DFT results

* otherwise H-covered Si(001) with a (2×1) reconstruction, reaction GeH3C4H9(g) → GeH2C4H9* + H* (dissociative adsorption) at neighbouring atoms of two dimers in one row (bare Si and bare Si), 2.36 nm² cell: r2SCAN+rVV10 (remark: this method missed its lab check on barriers; the saddle may be that of another motion) activation energy from the adsorbed state 0.11 eV, apparent activation energy (TS relative to the separated reactants) -0.42 eV, activation energy for the back reaction 2.37 eV, E$_{a}$,overall (largest energy increase from any state to a later one) 0.11 eV